Computed values

Crystal  Case  Functional  Remark  Result
an O vacancy with added H near the interface of orthorhombic Hf0.5Zr0.5O2(100) on amorphous SiO2  1.8 Å into the orthorhombic Hf0.5Zr0.5O2 from interface 2  HSE06  one site in one model; a metastable level; this method missed its lab check  E(+1/0) − Ev, orthorhombic Hf0.5Zr0.5O2 4.86 eV; E(0/-1) − Ev, orthorhombic Hf0.5Zr0.5O2 4.82 eV
O interstitial (O_i) near the interface, o-Hf0.5Zr0.5O2(100) on a-Al2O3  0.6 Å into the orthorhombic Hf0.5Zr0.5O2 from interface 1, bonded to 1 Al + 1 Hf + 1 O + 1 Zr at charge +2, bonded to 1 Al + 1 Hf + 1 Zr at charge -2  HISS  one site in one model; a metastable level in HSE06; the defect moves or rebonds away from this site; the same calculation in HSE06 missed its lab check  E(+2/+1) − Ev, orthorhombic Hf0.5Zr0.5O2 2.10 eV; E(0/-1) − Ev, orthorhombic Hf0.5Zr0.5O2 3.54 eV; E(-1/-2) − Ev, orthorhombic Hf0.5Zr0.5O2 2.67 eV